{"compound": "H interstitial in amorphous In-Sn-Zn-O (In:Sn:Zn = 4:1:1)", "system": "structure 5, 150 atoms per cell", "method": "HISS", "remark": "a learned potential made the glass; not checked against measurements", "transition level below conduction band (+1/-1, between each charge's most stable site, counting only the hydride at -1) [eV]": -0.99, "transition level below conduction band (+1/-1, between each charge's most stable site) [eV]": -0.67}
{"compound": "molecular O2 at an interstitial site in a-Ga-Zn-O (Ga:Zn atomic ratio 1:2)", "system": "mean of void-adjacent sites", "method": "r2SCAN", "remark": "a learned potential made the glass; not checked against measurements, and a related check on crystals missed", "transition level below conduction band (0/-2) [eV]": 0.45, "transition level below conduction band (0/-1) [eV]": 0.47, "transition level below conduction band (-1/-2) [eV]": 0.44}
{"compound": "V_O in a-In-Zn-O (In:Zn = 1:2)", "system": "structure 5, 156 atoms per cell", "method": "HSE06 (relaxed in HSE06)", "remark": "a learned potential made the glass; not checked against measurements; the RPA puts such levels lower in energy", "transition level below conduction band (+2/0, between each charge's most stable site) [eV]": -0.36}
{"compound": "amorphous gallium zinc oxide (1:1 Ga:Zn) with one O replaced by F", "system": "in place of an O atom that had three Ga nearest neighbors at 1.85, 1.86 and 1.87 Å", "method": "r2SCAN", "remark": "a learned potential made the glass; not checked against measurements; one site in one model; the ion has left its site, so it's more like an interstitial near a neutral vacancy; includes a lasting rearrangement of the glass", "transition level below conduction band (+1/-1) [eV]": -0.46}
{"compound": "H_i in a-In-W-O (In:W = 14:1)", "system": "structure 6, 156 atoms per cell", "method": "r2SCAN", "remark": "a learned potential made the glass; not checked against measurements; the RPA puts such levels lower in energy; the trap may ionise in a larger cell", "transition level below conduction band (+1/-1, between each charge's most stable site) [eV]": -1.16}
{"compound": "amorphous gallium zinc oxide (5:1 Ga:Zn) with one O replaced by F", "system": "in place of an O atom that had three Ga nearest neighbors at 1.85, 1.85 and 1.89 Å", "method": "DD-PBE0", "remark": "a learned potential made the glass; not checked against measurements; one site in one model; one of its charges may have a lower form; the ion has left its site, so it's more like an interstitial near a neutral vacancy; it settled at another place or with other bonds", "transition level below conduction band (+1/-1) [eV]": 0.65}
{"compound": "Fe_N in free-standing monolayer h-BN", "method": "HSE06", "remark": "the conduction band edge is a weakly bound state; such values missed their lab check", "transition level below conduction band (+2/+1) [eV]": 6.91, "transition level below conduction band (+1/0) [eV]": 3.84, "transition level below conduction band (0/-1) [eV]": 1.07}
{"compound": "an O vacancy in amorphous In-Sn oxide (In:Sn = 5:1)", "system": "mean over sites", "method": "HISS", "remark": "a learned potential made the glass; not checked against measurements; some of its traps are shallow in r2SCAN, and may ionise in a larger cell; leaves out sites that trap nothing; at some sites another trap is over 1 eV lower", "transition level below conduction band (+2/0) [eV]": -0.49, "transition level below conduction band (+2/0, after any downhill hop at each charge) [eV]": -0.73, "transition level below conduction band (+2/0, with both charges kept at one site) [eV]": -0.35}
{"compound": "O interstitial in amorphous In-Ga-Zn-O (In:Ga:Zn = 2:1:2)", "system": "site whose relaxed q = 0 state is a peroxy group, bonds in Å: first O to Ga 1.88 and In 2.24, second O to In 2.19 and 2.24", "method": "HSE06 (relaxed in HSE06)", "remark": "a learned potential made the glass; not checked against measurements, and a related check on crystals missed; one site in one model; includes a lasting rearrangement of the glass; a lower form of another sort isn't counted", "transition level below conduction band (0/-1) [eV]": 0.36, "transition level below conduction band (-1/-2) [eV]": 1.34, "transition level above valence band (0/-1) [eV]": 1.94, "transition level above valence band (-1/-2) [eV]": 0.96}
{"compound": "H_i in a-In-Mg-O (In:Mg = 5:1)", "system": "structure 3, 145 atoms per cell", "method": "r2SCAN", "remark": "a learned potential made the glass; not checked against measurements; the RPA puts such levels lower in energy; the trap may ionise in a larger cell", "transition level below conduction band (+1/-1, between each charge's most stable site) [eV]": -1.16}
{"compound": "interstitial H in amorphous In2O3 (in cells of 150 atoms)", "system": "per-site values, averaged", "method": "r2SCAN", "remark": "a learned potential made the glass; not checked against measurements; the RPA puts such levels lower in energy; some of its traps are shallow in r2SCAN, and may ionise in a larger cell", "transition level below conduction band (+1/-1) [eV]": -1.44, "transition level below conduction band (+1/-1, after any downhill hop at each charge) [eV]": -1.48}
{"compound": "H at an interstitial site in a-SnO2", "system": "sample-averaged", "method": "r2SCAN", "remark": "a learned potential made the glass; not checked against measurements; the RPA puts such levels lower in energy", "transition level below conduction band (+1/-1, between each charge's most stable site, counting only the hydride at -1) [eV]": -1.40}
{"compound": "F on O's site in amorphous InGaZnO4 of low density (5.53 g/cm³)", "system": "at an O site originally bonded to Ga at 1.90 Å, Zn at 2.02 Å, In at 2.11 Å, Zn at 2.12 Å", "method": "r2SCAN", "remark": "a learned potential made the glass; not checked against measurements; one site in one model; one of its charges may have a lower form; in a larger cell the conduction band may take its electrons; the ion has left its site, so it's more like an interstitial near a neutral vacancy; it settled at another place or with other bonds; includes a lasting rearrangement of the glass", "transition level below conduction band (+1/-1) [eV]": -0.79}
{"compound": "alpha-quartz GeO2", "space_group": "P3121", "system": "interstitial H", "method": "DD-RSH-CAM", "remark": "the host's gap may be too wide; not checked against measurements", "transition level below conduction band (+1/-1) [eV]": 1.51}
{"compound": "2H-MoS2", "space_group": "P63/mmc", "system": "interstitial Ni", "method": "HSE06", "remark": "a lower state may be missing; less sure for a partly filled d or f shell; this method missed its lab check", "transition level below conduction band (+1/0) [eV]": 0.87}
{"compound": "ZrHfO4", "space_group": "Cmmm, No. 65", "system": "F-for-O substitution (F_{O}), Wyckoff 4g, CN = 1 (Hf) + 2 (Zr), ⟨d⟩ = 2.10 Å", "method": "HSE06", "remark": "a lower state may be missing; a charge may not be stable; the host's gap may be too narrow; this method missed its lab check", "transition level below conduction band (+1/0) [eV]": 0.25}